Within HSE06 (relaxed in HSE06), F_O in amorphous In-Ga-Zn-O (In:Ga:Zn = 4:1:1) (at an O site originally bonded to In at 2.08 Å, In at 2.12 Å, In at 2.13 Å, Fermi level at the conduction band minimum, against ½F2 and ½O2) (remark: a learned potential made the glass; not checked against measurements; one site in one model) is found to have a formation energy at charge +1 of -1.54 eV.